Simulation summary

| crystal | space group | case | functional | remark | result |
|---|---|---|---|---|---|
| yttrium zirconium titanium phosphide YZrTi₂P₂ | I4mm | in the ScZrTi₂P₂ lattice | GGA-PBEsol | without LO-TO splitting | maximum zone-center phonon frequency (no LO-TO splitting) 379 cm⁻¹ |
| hexagonal close-packed Al | - | - | HISS | - | DOS within ~0.2 eV of EF 0.350 states/eV per atom; mean Fermi velocity ⟨vF⟩ 17.09 10⁵ m/s |
| intermetallic Y₃NiAl₅ | P6̄2m | - | SevenNet-0 (machine-learned potential) | - | elastic constant C44 39.73 GPa; Poisson's ratio (Voigt–Reuss–Hill average) 0.320; longitudinal acoustic velocity (polycrystalline average) 5.299 km/s; transverse acoustic velocity vT in polycrystalline form 2.726 km/s; θD from elastic constants 334.2 K |
| ZnGeO3 | Amm2 | +2.4% uniaxial strain along [010] | rigid-ion Morse (force field) | - | elastic strain energy 4.867 meV/atom; uniaxial tensile stress (negative in compression) 4.673 GPa |
| CdRb₂F₂Br₂ | I4/mmm | - | BEEF-vdW | - | calculated electronic band gap 3.2 eV |
| L12 Pt3Ag | Pm-3m | +0.8% uniaxial strain along [001] | rVV10 | - | frequency of the lowest Γ-point optical mode (negative values denote imaginary frequencies) 111.9 cm⁻¹ |
| Cu2ZnZrS2Te2 | Fmm2 | at 4 GPa | AM05 | - | atomic volume 21 Å³/atom |
| magnesium zinc sulfide MgZnS₂ | Pna2₁ | - | r²SCAN+D3(BJ) | - | mean clamped-ion dielectric constant 4.486; mean long-wavelength refractive index 2.118 |
| SrHg2Al2 | Fmmm | - | r²SCAN | - | DOS within ~0.4 eV of EF 0.358 states/eV per atom; maximum phonon frequency at Γ (simulation cell) 239.4 cm⁻¹ |
| intermetallic V₆AgNi | Pm3̄ | - | PET-OMat-S (machine-learned potential) | - | bulk modulus B0 173 GPa |
| Hg₄Zn₂Se₅Te | P3m1 | (101̄0) plane strained biaxially by +3%, remaining dimensions unchanged | r²SCAN | - | frequency of the lowest Γ-point optical mode (negative values denote imaginary frequencies) 18.26 cm⁻¹ |
| intermetallic MnRh₂Sn | I4/mmm | - | revTPSS | - | DOS within ~0.4 eV of EF 0.317 states/eV per atom; maximum local spin moment 3.846 μB |